1. a-SiO$_{2}$ substrate with 4.1 OH per nm² after the Ru(PhEt)(Et-chd) precursor has reacted with a surface O-H group to give bound O-Ru(PhEt)(Et-chd·H), reaction Ru(PhEt)(Et-chd·H)* + H2 → RuH(PhEt)* + Et-chd·H2, surface cell area 1.45 nm²: HSE06-D3(BJ)//r2SCAN+rVV10 (remark: not checked against measurements; a higher saddle may lie on the way; a lower path may exist; one patch of a glass that a learned potential made; the precursor's own reaction is doubtful; the slab has a lower form) activation barrier from the adsorbed state 0.56 eV, transition-state level, with the zero of energy at the separated reactants 0.47 eV
2. otherwise clean Si(001)-2×1 with rebonded SB steps, reaction Cl* + H* → HCl(g) (recombinative desorption) at the two atoms of the upper terrace's last dimer (Si-Cl and Si-H), 4.73 nm² cell: r2SCAN+rVV10 (remark: this method missed its lab check on barriers; a lower path may exist; no saddle was found; other bonds change too; the steps were kept buckled, though a level form with spins is lower in some methods) barrier height 2.80 eV, overall reaction barrier, maximum energy rise from any state to a subsequent state, including product desorption 2.80 eV